Q: What does r2SCAN meta-GGA give for an iodine substitutional on sulfur (next to 1 Pt and 2 Zr) in a sheet of ZrPtS2Se2 (8.33% I-doped)?
A: The net spin magnetization integrated over the cell is 1 μB and the largest atomic spin magnetic moment is 0.244 μB.

Q: What does LAK give for Sc8Te (P-62m) (remark: doubtful: it includes the strain energy of another functional's geometry)?
A: The formation energy from the elements is -0.28 eV atom⁻¹.

Q: What does GGA-PBEsol give for the (100) facet of Si3GeSn2 (Imm2) (8.2 Å film with H-terminated surfaces)?
A: The E_vac − E_VBM is 4.48 eV.

Q: What does r2SCAN meta-GGA give for the (100) facet of ThRu2Ge2 (I4/mmm) (film thickness 4.2 Å)?
A: The vacuum work function is 4.46 eV.